r2SCAN+rVV10 run on fluorinated bixbyite In2O3(111) with 3.4 F/nm², top In atom (originally bonded to 3 O and 3 F) carrying 3 tfac (the surface has 3 F fewer; tfac = trifluoroacetylacetonate), periodic surface cell, 1.78 nm² in area (remark: a state may be metastable) finished: q_Bader(In) = 2.06 e, total Bader charge of the ligands = -2.16 e, outward displacement Δz of the indium atom = 3.10 Å, shortest indium–surface bond length = 2.09 Å, no. of In-surface bonds left = 1
r²SCAN run on amorphous In-Ga-Zn-O (In:Ga:Zn = 1:3:6), O atom (bonded to 1 In, 1 Ga and 2 Zn at 1.86 to 2.18 Å), defect-free, melt-quenched sample 7 (remark: such values missed their lab check; a learned potential made the glass) finished: ¹⁷O quadrupole coupling constant (C_Q) = 2.69 MHz, electric field gradient asymmetry parameter = 0.81
PBEsol run on Co substituting for Ni at the coincidence interface of NiAl(110) with Si-terminated 3C-SiC(111), one solute atom per 1.16 nm², matched at 10:14 surface cells, rotated by 10.9°, SiC strained by 1.4% and -0.6% (remark: not checked against measurements; an idealized interface, with no sites tried inside the SiC) finished: solute segregation energy to the energetically preferred site from a substitutional site in bulk NiAl (negative if bound) = -0.17 eV
PBEsol run on Ruddlesden–Popper (RP) compound Ba5Zr4O13, stress-free C2/c crystal, undistorted RP cell directions, a no longer than b (remark: its symmetry isn't settled) finished: cell length a = 4.182 Å, cell parameter along the b axis = 4.182 Å, unit-cell edge length c = 38.335 Å, volume per formula unit = 335.19 Å^3
r²SCAN run on amorphous In-Ga-Zn-O (In:Ga:Zn = 4:1:1), O atom (neighbours Ga at 1.91 Å (which has 3 O), Zn at 2.06 Å (4 O), In at 2.11 Å (5 O), In at 2.34 Å (6 O); 3.21 Å from the defect) at interstitial H (charge -1; as H on metal; nearest metals Ga at 1.6 Å, Zn at 1.8 Å, In at 2.5 Å, Zn at 2.7 Å and Ga at 3.1 Å) (remark: not checked against measurements; a learned potential made the glass; usually not the lowest form at this charge; includes a lasting rearrangement of the glass; without the cell's charged background, about 0.2 eV higher per unit of positive charge; with the core hole its sign may differ) finished: initial-state oxygen 1s core-electron binding energy minus its mean value in the film without defects = 0.31 eV, initial-state oxygen 1s core-electron binding energy minus that of the same atom without the defect = 0.33 eV
PBE0-D4//rev-vdW-DF2 run on solid C6H20N4Si (SMILES CN(C)N[Si](C)(C)NN(C)C), molecular crystal, space group P-1, 2 formula units per primitive cell (remark: the same calculation in rev-vdW-DF2 missed its lab check on differences between like compounds; melting and decomposition are ignored) finished: log10(p_vap/Pa) at -25 °C = 1.8
r2SCAN ΔSCF run on amorphous InZnO_x (In/Zn = 1/5), Zn atom (neighbours O at 1.93, 1.94, 1.96 and 2.08 Å; nearest metal Zn at 2.67 Å; 3.89 Å from the defect) at interstitial H (charge +1; as a hydroxyl; nearest metals Zn at 2.4 Å, Zn at 2.5 Å, Zn at 2.5 Å, Zn at 2.6 Å and Zn at 2.6 Å) (remark: not checked against measurements; a learned potential made the glass; includes a lasting rearrangement of the glass; without the cell's charged background, about 0.2 eV higher per unit of positive charge) finished: Zn 2p core-level shift (CLS) from the mean Zn binding energy in the pristine film = -0.08 eV
HSE06 run on aluminum nitride, C-on-N substitution paired with a Be-on-Al substitution, charge -1, spin 1/2, about C3v symmetry, nucleus: Al with 3 N at 1.89 to 1.93 Å and 1 C at 1.90 Å, 1.9 Å from the atom with the most spin, mean of 3 alike (remark: the isotropic part lacks core polarization) finished: smallest-magnitude principal value of the ²⁷Al hyperfine tensor = -20.6 MHz, intermediate-magnitude principal value of the ²⁷Al hyperfine tensor = -27.2 MHz, principal ²⁷Al hyperfine coupling of largest magnitude = -27.9 MHz
optB86b-vdW on r2SCAN geometries run on TiSi [Pnma], Y on Si's site, rich limits set by the pure elements or spontaneous vacancies, ignoring other compounds (remark: not checked against measurements) finished: solution energy of Y under Ti-rich conditions, relative to bulk Y = 2.85 eV, solution energy of Y under Si-rich conditions, relative to bulk Y = 4.40 eV
r2SCAN+rVV10 run on Si0.5Ge0.5(100)-(2×1), with one Cl on each dimer atom, etch step (*Ge)(*Si)GeCl2 + H(g) → (*Ge)GeHCl2 + *Si• (H• breaking the Ge-Si back bond, from the Ge side; once the site has reacted with 1 Cl2), at a site with one Ge that starts bonded to Cl at 2.18, Cl at 2.27, Si at 2.44 and Ge at 2.52 Å, whose 2.44 Å bond breaks, 1.22 nm² cell (remark: includes the strain of a crowded layer; one random arrangement of the alloy; so low a frequency is only rough) finished: TS imaginary frequency (lower bound) = 191 cm-1
optB88-vdW//rev-vdW-DF2 run on formation of solid ZrSi2 from ZrF4(g), 4 SiHCl3(g) and 4 H2(g) with release of 2 SiF2(g) and 12 HCl(g) (remark: this method missed its lab check, putting depositions too far uphill) finished: reaction energy from total electronic energies = 12.17 eV, Gibbs reaction energy at 200 °C, all gases at 1 bar each = 8.60 eV, Gibbs reaction energy at 300 °C, all gases at 1 bar each = 7.89 eV, Gibbs reaction energy at 400 °C, all gases at 1 bar each = 7.17 eV
RPBE on r2SCAN+rVV10 geometries run on short-circuited RuO2(100)/Hf0.5Zr0.5O2(001)/RuO2(100) capacitor with a polar Pca2_1 film and O-terminated electrodes, 8 cation planes thick, ordered alloy, rutile RuO2 strained to fit the film, abrupt single-domain model, polarization counted from cubic fluorite, with 1/2 O added and 1/2 H added for each outermost cation at its top interface, polarized away from the top interface (remark: not checked against measurements; an energy is sensitive to spin; the film became distorted at an interface; the reference film became distorted at an interface; includes any change in the interface's reconstruction) finished: reaction energy for hydroxylating the stoichiometric interface from O2 and H2 at 0 K, uncorrected = -0.13 eV per OH added
rev-vdW-DF2 run on adsorbate-free rutile-type TiO2(110), ordered monolayer of the phosphonic acid C6H6F9O3P (R-PO(OH)2 → RPO3H* + H*, R = 1H,1H,2H,2H-perfluorohexyl, H* on a surface anion), surface density 2.09 molecules per nm², 2 in each cell (remark: sensitive to the slab's thickness) finished: no. of gauche bonds in tails = 0 per cell, average number of bonds to the surface = 2 per molecule, average O–Ti bond length (molecule–surface) = 2.02 Å
r²SCAN run on amorphous In-Ga-Zn-O (In:Ga:Zn = 3:1:2), Ga atom (bonded to 4 O; 2.86 Å from the defect) at an O vacancy (charge 0; the missing O was bonded to 3 In and 1 Ga; nearest metals In at 1.9 Å, In at 2.1 Å, In at 2.3 Å, Ga at 2.9 Å and Zn at 3.3 Å) (remark: such values missed their lab check; a learned potential made the glass) finished: nuclear quadrupole coupling constant C_Q of ⁷¹Ga = 27.9 MHz, electric field gradient asymmetry parameter = 0.45
PBEsol at r2SCAN's lattice run on HZO [Pc, no. 7], Y-on-Hf substitution paired with a N-on-O substitution, polar orthorhombic phase, Hf and Zr in alternate (001) planes, charge +3, at a 3-fold site of O, C1 symmetry, local vibrational mode: the highest of 2 (remark: its lab check passed, but had no case like this) finished: ω_harm = 1106 cm-1
ωB97M-V//ωB97X-D3(BJ) run on gas-phase oxidative addition MoHCp(CO)2 + CH3OH → MoH2(CH3O)Cp(CO)2 (remark: this method missed its lab check on transition metals' reaction enthalpies; a species has a lower, rearranged form) finished: enthalpy change of the reaction at 298 K = -49.4 kJ mol⁻¹, Gibbs free energy of reaction at 100 °C and 1 bar = 14.8 kJ mol⁻¹, Gibbs free energy of reaction at 200 °C and 1 bar = 32.1 kJ mol⁻¹, Gibbs free energy of reaction at 300 °C and 1 bar = 49.3 kJ mol⁻¹, Gibbs free energy of reaction at 400 °C and 1 bar = 66.3 kJ mol⁻¹
HSE06-D3(BJ)//r2SCAN+rVV10 run on adsorbate-free GaAs(111)A in its (2×2) phase, neutral S atom on As's site, slab model with a 1.66 nm² lateral cell (remark: r2SCAN+rVV10 missed its lab check; its electronic state is in doubt; may include the trapping of the dopant's carrier) finished: segregation energy from the sixth to the fourth atomic layer, negative if favourable = -0.14 eV
LAK on r2SCAN geometries run on amorphous In-Zn oxide (In:Zn = 2:1), O atom (bonded to 3 In and 1 Zn; 2.68 Å from the defect) at an O vacancy (charge 0; the missing O was bonded to 1 In and 3 Zn; nearest metals Zn at 1.9 Å, In at 2.2 Å, Zn at 2.3 Å, Zn at 2.3 Å and In at 3.3 Å) (remark: such values missed their lab check; a learned potential made the glass; includes a lasting rearrangement of the glass) finished: ¹⁷O quadrupole coupling constant (C_Q) = -1.22 MHz
HSE06 run on an O vacancy with added H near the interface of amorphous ZrO2 on amorphous Al2O3, 1.8 Å into the amorphous ZrO2 from interface 1 (remark: one site in one model; a lower structure may be missing; the passivant doesn't stay bonded at the defect; its depth differs with its charge; not checked against measurements) finished: binding energy with respect to atomic H (positive = exothermic binding), q = +2 → +2 = 0.48 eV, Eb(H) at EF = EV of a-ZrO2 (vs. free H atom, Eb > 0 means bound) = 4.71 eV, binding energy of H relative to a free H atom (positive if bound), Fermi level at midgap of amorphous ZrO2 = 2.18 eV
r2SCAN+rVV10 run on RuCp2 adsorbed on bare β-Si3N4(10-10), coverage 0.76 per nm², intact finished: Q_Bader(adsorbate), net = 0.54 e, ΔE_vac on adsorption = -2.35 eV
r2SCAN+rVV10 run on Ge(100)-(2×1) with every dimer capped by one SH and one H, the SH groups aligned on one side of the row, Ti atom (in Cl3Ti; bonded to 3 Cl, and to S of the surface) of the adsorbed product of the step S-H* + TiCl4 → S-TiCl3* + HCl, surface coverage 0.78 nm⁻² (remark: the product may have lower forms) finished: shortest Ti-Cl bond distance = 2.17 Å, Ti-Cl bond length (max) = 2.21 Å, distance from adsorbate Ti to the bonded surface S atom = 2.23 Å, height relative to the topmost heavy atom of the surface before adsorption = 1.4 Å
r²SCAN run on amorphous GaZnO_x (Ga/Zn = 2/1), O atom (bonded to 2 Ga and 1 Zn; 2.77 Å from the defect) at interstitial H (charge -1; as a hydroxyl; nearest metals Ga at 2.4 Å, Zn at 2.7 Å, Ga at 2.8 Å, Ga at 3.0 Å and Ga at 3.0 Å) (remark: such values missed their lab check; a learned potential made the glass; metals trap two of the electrons) finished: ¹⁷O quadrupole coupling constant (C_Q) = 3.44 MHz, electric field gradient asymmetry parameter = 0.38
RPBE + harmonic transition-state theory on rescaled rev-vdW-DF2 geometries and vibrations run on N diffusion in Ru toward the stepped (10-15) surface, 9.9 at./nm² of adsorbed N (10 per simulation cell), weakest-bound atom migrating from the deeper (2.15–4.3 Å) to the shallower (≤ 2.15 Å) subsurface region, most stable site in each, others as surface spectators (remark: not checked against measurements) finished: log₁₀ k (T = 200 °C, k in s⁻¹) = 3.0, log₁₀ k (T = 300 °C, k in s⁻¹) = 4.8, log₁₀ k (T = 400 °C, k in s⁻¹) = 6.0
rev-vdW-DF2 run on reaction AlH3(N(CH3)3)* → AlH2(N(CH3)3)* + H* on Al/Sc-terminated Al3Sc(111) precovered with 2.5 Me-amd per nm², 2.03 nm² cell, Me-amd: N,N'-dimethylacetamidinate (remark: this method missed its lab check on clean surfaces' barriers; the layer rearranges into a higher form than its reference, and a lower one may exist; it may split as it lands) finished: activation energy from the adsorbed reactant = 0.09 eV
RPBE on r2SCAN geometries run on trigonal Ni2Al3 [P-3m1, no. 164], Zr diffusion via vacancies, substituting for Al, as a complex with a vacant Al site (remark: the same calculation in r2SCAN missed its lab check; an upper bound) finished: activation energy for diffusion with a frozen-in vacancy concentration = 0.52 eV
ωB97M-V//r2SCAN+rVV10 run on adsorbate-free As-terminated Si(001) surface with 2×1 periodicity, reaction Bi (adatom) + As (top layer) → Bi (top layer) + As (adatom) (incorporation of an adatom), slab model with a 2.36 nm² lateral cell (remark: not checked against measurements) finished: incorporation energy (negative if favourable) = 0.64 eV
r²SCAN run on N on O's site with added H near the interface of amorphous SiO2 on β-Ga2O3(-201), 3.1 Å deep, β-Ga2O3 side of interface 1 (remark: one site in one model; not checked against measurements) finished: binding energy with respect to atomic H (positive = exothermic binding), q = 0 → 0 = 4.36 eV, binding energy (positive if bound) relative to a free H atom (Fermi level at mid-gap of β-Ga2O3) = 3.78 eV, binding energy (positive if bound) relative to a free H atom (Fermi level at the CBM of β-Ga2O3) = 2.27 eV
r²SCAN run on orthorhombic iridium monosilicide [Pnma, no. 62], one added atom of antimony, in a Si site, the original Si pushed off it finished: Sb Bader charge = 0.77 e, local magnetic moment on Sb = 0 μB, relaxation volume = 24.4 Å^3, shortest Sb-Ir interatomic distance = 2.57 Å, shortest Sb-Si interatomic distance = 2.84 Å
LDA run on monoclinic (P21/c) Hf0.5Zr0.5O2 with Gd on 6.25% of the cation sites, Ge on 3.12% of the cation sites and compensating vacancies on 1.56% of the O sites, stress-free, one quasi-random Zr15Hf14Gd2GeO63 cell finished: εr^S (static, mean) = 18.3, smallest principal component of the clamped static dielectric tensor = 15.2, intermediate principal static κ at fixed strain = 19.0, ε_max^S (static, largest principal value) = 20.6
HSE06 ΔSCF on r2SCAN+rVV10 geometries run on clean β-Ga2O3(010) surface, surface Ga atom (bonded to 5 O; 1.7 Å below the adsorbate-free surface's top heavy atom) beside reacted SiCl4 (split into Cl2Si (on O) and 2 × Cl (on Ga)), surface coverage 0.73 nm⁻² (remark: its lab check passed, but had no case like this; the surface is metastable, as it has a lower form; other products may be lower) finished: Ga 2p3/2 BE shift from the substrate signal = 0.89 eV
PBE0-D3(BJ)/SMD//B3LYP-D4 run on breaking of the Ti-O bond by H3PO4(aq) in titanium silicate modeled as the cluster Ti(OH)3-OSi(OH)3, pathway other than the lowest located, new ligand first coordinates at the metal center, 3 additional waters treated explicitly, 1 molar etchant (remark: this method missed its lab check; the metal has fewer neighbors than in many solids, so may react far more easily than its film; the metal may hold too few waters; ωB97M-V's barriers on metals are below measured ones; forms with a further bridge, which can be much lower, were left out) finished: Gibbs free energy barrier at 25 °C (largest rise from the reactants or any preceding minimum) = 46.0 kJ mol⁻¹
ωB97X-D3(BJ) run on gas-phase ligand exchange between Mo(CH2CHCH2)4 and Al(CH3)3 to form Mo(CH2CHCH2)3(CH3) and Al(CH2CHCH2)(CH3)2 finished: distance between the newly bonded Mo and C atoms in the first product = 2.15 Å, first-product Mayer bond order for the newly created Mo–C bond = 1.09, Hirshfeld atomic charge of molybdenum in product 1 = 0.54 e, length of the new aluminum–carbon bond in the second reaction product = 2.00 Å, Mayer bond order (MBO) of the newly formed Al–C bond in the second product = 1.48, Hirshfeld atomic charge of Al in the second reaction product = 0.49 e